DFT results

gas-phase reaction LaF → La + F by PBE0-D3(BJ) -> La-F distance to the leaving ligand in the reactant 2.025 Å, total Wiberg-Mayer bond order to the leaving ligand 1.07, relaxed force constant of the bond that breaks 309 N/m, Bader charge on the leaving ligand in the reactant -0.74 e, electronic dissociation energy to unrelaxed fragments 654 kJ/mol
gas-phase reaction LaCp2F → LaCp2 + F by PBE0-D3(BJ) -> La-F distance to the leaving ligand in the reactant 2.117 Å, total Wiberg-Mayer bond order to the leaving ligand 0.86, relaxed force constant of the bond that breaks 232 N/m, Bader charge on the leaving ligand in the reactant -0.77 e, electronic dissociation energy to unrelaxed fragments 642 kJ/mol